NbTaCN [R3m], neutral point defect V<sub>N</sub>, 28-atom cell, μ<sub>i</sub> = μ<sub>i</sub>(pure element)
functional: DFT (LDA)
ΔE<sub>f</sub>: 1.97 eV

TiZr<sub>2</sub>HfO<sub>8</sub> [I-4], neutral point defect Zr<sub>i</sub>, 24-atom cell, μ<sub>i</sub> = μ<sub>i</sub>(pure element)
functional: DFT-PBE
remark: doubtful: it includes the strain energy of another functional's geometry
ΔE<sub>f</sub>: 2.87 eV